First-principles data

At the HSE06 level, LiCuB2Se4 in Pc shows a calculated minimum direct band gap of 3.26 eV and a theoretical density of 4.89 g cm⁻³.
At the PBE level, NiZrTa2O8 in P2 shows a largest atom-resolved magnetic moment of 1.57 μB, a magnetic polarization J of 0.00 T and an E(lowest non-FM order) − E(FM) of -6 meV per magnetic atom.
At the r2SCAN level, AgMnSi2O6 in C2/c shows a volume per atom of 11.0 Å^3/atom.
According to r2SCAN, LiMnN2 in Pna2_1 (remark: the magnetic order is undecided) has a largest atom-resolved magnetic moment of 1.55 μB, a magnetic polarization J of 0.00 T, a magnitude of the spin polarisation P at the Fermi energy of 0.0 % and an E(lowest non-FM order) − E(FM) of -1 meV per magnetic atom.
According to r2SCAN, ThNiSi in P6_3/mmc has a theoretical density of 9.07 g cm⁻³, an E_compound − E_competing phases of 12 meV/atom, a crystal binding energy relative to isolated atoms of 5.91 eV atom⁻¹ and a N(EF) of 0.71 per eV per atom.
At the HSE06 level, Ba3MnPdO5 in C2/c shows a largest atom-resolved magnetic moment of 3.24 μB, a magnetic polarization J of 0.00 T and an E(lowest non-FM order) − E(FM) of 0.0 meV per magnetic atom.
According to PBE, Hf3BiN in Pm-3m has a net magnetic moment μ of 0.00 μ_B/atom.
According to r2SCAN+U, CeScPaO6 in Cmcm has a formation energy of -3.89 eV atom⁻¹.
At the r2SCAN level, SrEuPI in C2/m shows a net magnetic moment μ of 1.75 μ_B/atom.
At the r2SCAN level, InAl3O6 in P21/m shows a volume per atom of 10.5 Å^3/atom.
At the r2SCAN with spin-orbit coupling, by independent particles and with the shift to HSE06's gap level, Bi2CuO2Br3 in Cmcm (gap: HSE06, wavelength: 589, thickness: 500) (remark: rough) shows an α at 589 nm with spin–orbit interaction of 0.65 per μm.
At the r2SCAN+rVV10 level, KLiLu2Te4 in R-3m shows a volume per atom of 30.5 Å^3/atom.
At the r2SCAN+rVV10 level, HfMo3Re3 in P-6m2 shows a formation energy of -0.07 eV atom⁻¹.
According to r2SCAN, Ce2Ru2In in P4/mbm (NSP calculation) has a formation energy of -0.42 eV atom⁻¹.
At the r2SCAN level, sodium yttrium fluoride in I4_1/amd shows a volume per atom of 13.0 Å^3/atom.
According to r2SCAN+D4, Pt3O4F4 in C2/m has a theoretical density of 8.89 g cm⁻³ and an E_compound − E_competing phases of 62 meV/atom.
At the r2SCAN level, UNi2 in Fd-3m shows a largest atom-resolved magnetic moment of 1.69 μB, a magnetic polarization J of 0.00 T, a magnitude of the spin polarisation P at the Fermi energy of 0.0 % and an E(lowest non-FM order) − E(FM) of -31 meV per magnetic atom. As measured, UNi2 (hexagonal Laves, P63/mmc) has a saturation moment per atom of 0.0433 μB.
At the r2SCAN level, Zr2AlSi in I41md shows a theoretical density of 5.25 g cm⁻³, an E_compound − E_competing phases of 25 meV/atom, a crystal binding energy relative to isolated atoms of 5.69 eV atom⁻¹ and a N(EF) of 0.43 per eV per atom.
According to r2SCAN, CuZnGaSe3 in Cc has a net magnetic moment μ of 0.00 μ_B/atom.
According to r2SCAN, Ba2InS3Cl in Cmc2_1 has a volume per atom of 31.5 Å^3/atom.
At the r2SCAN+rVV10 level, NaAg3HfTe4 in P-43m shows a formation energy of -0.53 eV atom⁻¹.
According to r2SCAN, Na3PtH5 in Imm2 has a formation energy of -0.35 eV atom⁻¹.
At the HSE06 level, Cs2AgLuBr6 in Fm-3m shows a formation energy of -1.74 eV atom⁻¹.
According to PBEsol, Tl3Au4Te3 in P-1 has a net magnetic moment μ of 0.00 μ_B/atom.